Simulation summary

Task: estimate the r²SCAN result for Mn at the Σ7 (321) symmetric tilt boundary with a [-111] tilt axis in bcc molybdenum (dopant on Mo site, 1.08 dopant atoms/nm²).
Answer: minimum Mn-Mo internuclear distance 2.47 Å, Bader charge on the manganese solute -0.02 e and expansion normal to the boundary relative to the clean boundary -0.06 Å